Calculated properties

Formula	Symmetry	System	Method	Remark	Result
Zn4SeS3	P-43m	interstitial N, an ordered alloy	DD-RSH-CAM	a lower state may be missing; this method missed its lab check on levels	zero-phonon line for electron capture in charge state +1 2.34 eV; relaxation energy for electron capture in charge state +1 0.74 eV; ⟨ħω⟩ (e⁻ capture, initial q = +1) 72 meV; classical ΔEb for nonradiative electron capture at charge +1 0.86 eV; peak emission energy Eem for electron capture at charge +1 (if radiative) 1.59 eV; full width at half maximum of the emission band at 300 K for electron capture at charge +1 0.58 eV
Al3As4In	#215	Pt_In, chemically ordered alloy	r²SCAN with HSE06 band edges	-	0–0 transition energy for hole capture starting from charge state -1 1.19 eV; lattice relaxation energy for hole capture by the -1 charge state 0.21 eV; avg. phonon energy (h⁺ capture at q = -1) 25 meV; Huang–Rhys factor S (lower bound, hole capture, q = -1) 8.4; classical energy barrier for hole capture by multiphonon emission at charge -1 1.15 eV; emission FWHM at 300 K for hole capture in charge state -1 0.25 eV